{"formula": "reaction Si₂H₆* + F* → SiH₃SiH₂* + HF* on the Si/Ti-terminated Ti₅Si₃(0001) surface", "xc": "harmonic transition-state theory on RPBE//rev-vdW-DF2", "remark": "the program warned about an electronic state; a much lower path may exist", "log10 of the forward rate constant in s⁻¹ (200 °C, per site at unit coverages)": -14.2, "log10 of the forward rate constant in s⁻¹ (300 °C, per site at unit coverages)": -9.3, "log10 of the forward rate constant in s⁻¹ (400 °C, per site at unit coverages)": -5.8, "log10 of the backward rate constant in s⁻¹ (300 °C, per site at unit coverages)": 7.7}
{"formula": "ligand-exchange pathway from Ta(C₂H₅)(CH₃)₃Cl + Zn(C₂H₅)₂ to Ta(C₂H₅)₂(CH₃)₃ + Zn(C₂H₅)Cl in the gas phase", "xc": "PBE0-D3(BJ)//ωB97X-D3(BJ)", "remark": "not checked against measurements", "reaction enthalpy at 298 K [kJ/mol]": 23.6}
{"formula": "gaseous CoF(CO)3", "case": "name: tricarbonylfluorocobalt", "xc": "ωB97M-V//ωB97X-D3(BJ)", "remark": "not checked against measurements; unsure, as CCSD(T) disagrees; a ground state's spin is unsure", "adiabatic electron affinity [eV]": 1.37}
{"formula": "ligand-exchange pathway from In(CH₃)₃ + SiF₄ to In(CH₃)₂F + SiF₃CH₃ in the gas phase", "xc": "PW6B95-D3(BJ)//ωB97X-D3(BJ)", "remark": "not checked against measurements", "activation enthalpy at 298 K (from separated reactants, singlet path) [kJ/mol]": 54.3}